Q: What does PBEsol on HSE06 geometries give for a Hg<sub>Ge</sub> center in alpha-germanium (at the measured lattice, charge -1, spin 1/2, about Cs symmetry, nucleus: Ge with 3 Ge at 2.42 to 2.44 Å and 1 Hg at 2.59 Å, with the most spin) (remark: probably depends on the cell's size; sensitive to the k-mesh; the isotropic part lacks core polarization)?
A: The isotropic ⁷³Ge hyperfine constant is -24.9 MHz and the uniaxial part (A∥ − A<sub>iso</sub>)/2 of the Ge-73 hyperfine tensor is -7.24 MHz.